## GeC in Pmma, No. 51
GFN1-xTB (tight binding) results
density of states within about 0.2 eV of the Fermi level: 0.117 states/eV per atom

## Ta3VS10 in P4mm, No. 99, at 3 GPa
vdW-DF-cx results
net magnetic moment: 0.0 μB/atom